First-principles data

V_O with added S near the a-HfO2/a-In2O3 interface (0.6 angstroms inside the In2O3 (amorphous) from interface 1) was studied in HISS (remark: one site in one model; the glass itself may hold the carrier; includes a wider rearrangement of the stack; the same calculation in HSE06 missed its lab check), where its (+2/0) charge transition level above the a-In2O3 VBM equals 2.44 eV.